DFT results

r2SCAN run on Zn6S3Se2Te (space group P3m1, trigonal), -0.75% equibiaxial strain in (0001) finished: energy relative to the unstrained structure = 1.069 meV atom⁻¹, ⟨σ_∥⟩ (tension positive) = -1.049 GPa
MACE-MPA-0 (machine-learned potential) run on Zn2CdBe2S5 (space group R3m, rhombohedral), +2% equibiaxial strain in (11-20) finished: energy relative to the unstrained structure = 6.644 meV atom⁻¹, ⟨σ_∥⟩ (tension positive) = 2.751 GPa
rev-vdW-DF2 run on AuAgBa2O4 (space group C2/m, monoclinic), strained +3.38% in shear between [100] and [001] finished: energy relative to the unstrained structure = 2.494 meV atom⁻¹, shear stress τ = 1.295 GPa
SevenNet-0 (machine-learned potential) run on CaIn2PbBr6 (space group R3), -3% uniaxial strain along [0001] finished: energy relative to the unstrained structure = 1.172 meV atom⁻¹, tension-positive uniaxial stress = -0.332 GPa